First-principles data

amorphous Ga-Zn oxide (Ga:Zn = 1:5), O atom (neighbours Ga at 1.82 Å (which has 4 O), Zn at 1.93 Å (4 O), Zn at 1.96 Å (3 O); 2.5 Å from the defect) at an O vacancy (charge 0; the missing O was bonded to 1 Ga and 3 Zn; nearest metals Zn at 1.5 Å, Zn at 1.6 Å, Zn at 1.6 Å, Ga at 2.6 Å and Zn at 3.2 Å), 1 eV broadening, energy scale calibrated to ZnO's measured peak
functional: LAK with a full core hole on r2SCAN geometries
remark: such values missed their lab check; a learned potential made the glass
onset energy of the oxygen K-edge NEXAFS spectrum at the 0.25 Mb level: 531.38 eV
intensity-weighted mean energy of the O K-edge absorption (528–548 eV): 538.69 eV
O K-edge XAS peak position (1st of 4 peaks): 533.9 eV
hν at the 2nd of 4 O K-edge absorption maxima: 537.4 eV
oxygen K-edge NEXAFS peak position (3rd peak out of 4): 542.0 eV
photon energy of the 4th of 4 absorption maxima at the oxygen K edge: 544.0 eV

InGaZnO$_4$ (amorphous, quench rate = 3 K/ps), O atom (neighbours Ga at 1.89 Å (which has 5 O), Zn at 1.95 Å (4 O), In at 2.16 Å (6 O)), defect-free, quenched sample 8, 1 eV broadening, energy scale calibrated to ZnO's measured peak
functional: r2SCAN with a full core hole
remark: such values missed their lab check; a learned potential made the glass
onset energy of the oxygen K-edge NEXAFS spectrum at the 0.25 Mb level: 531.99 eV
intensity-weighted mean energy of the O K-edge absorption (528–548 eV): 538.71 eV
O K-edge XAS peak position (1st of 3 peaks): 533.6 eV
hν at the 2nd of 3 O K-edge absorption maxima: 536.4 eV
oxygen K-edge NEXAFS peak position (3rd peak out of 3): 546.4 eV